We ran r2SCAN+rVV10 on a surface Si atom (bonded to 3 Si, and to Br of the adsorbate; 0.2 Å below the adsorbate-free surface's top heavy atom) beside reacted TiBr4 (split into Br3Ti (on Si) and Br (on Si)) on bare Si(100) p(2×2) surface with tilted dimers (adsorption density 0.85 nm⁻²) (remark: other products may be lower) and found that its minimum bond distance r_min(Si–Si) is 2.36 Å, its maximum bond distance r_max(Si–Si) is 2.45 Å and its Si(surface)-Br(adsorbate) bond distance is 2.27 Å.